Task: estimate the WC result for Sr2CaMg6N6 [P-31m, #162] (remark: doubtful: it includes the strain energy of another functional's geometry).
Answer: energy of mixing from SrMg2N2 and CaMg2N2 in the P-3m1 structure 7.787 meV/atom